| Formula | Space group | System | Method | Result |
|---|---|---|---|---|
| SnGe<sub>2</sub>W<sub>3</sub>O<sub>15</sub> | No. 8 | - | PBEsol | V/N 11.8 Å³ per atom |
| Ta<sub>3</sub>CN<sub>2</sub>(010) surface | No. 38 | 4.6 Å thick layer | PBEsol | work function φ 4.36 eV |